DFT results

As2 Xe1 (space group #194) by r2SCAN+D4 -> density-of-states mass of the electrons 0.21 mₑ, electrons' least distance to the next band, among the states near their edge 0.08 eV, electron mass in the lightest direction 0.11 mₑ, electron mass in the heaviest direction 0.89 mₑ, electrons' distance to the next band at their edge 0.22 eV, density-of-states mass of the holes 2.04 mₑ
Ge2 O6 Zr1 (space group #5) by DFT-r2SCAN -> density 3.76 g/cm³, energy above competing phases 162 meV/atom, cohesive energy 5.70 eV/atom
As1 Cs1 O2 (space group #46) by r2SCAN+rVV10 -> density 4.18 g/cm³, cohesive energy 3.99 eV/atom
Cl1 In1 (space group #63) by DFT-r2SCAN -> formation energy -1.0 eV per atom [lab value: Cl1 In1 (cubic, P213): formation enthalpy = -0.9649 eV/atom (298 K)]